Calculated properties

Task: estimate the PBE result for AlGa7PAs7 [Cm].
Answer: hole conductivity effective mass (directional harmonic mean) 0.093 m_e

Task: estimate the PBE result for SnGeSi14 [P-42m].
Answer: hole conductivity effective mass (directional harmonic mean) 0.208 m_e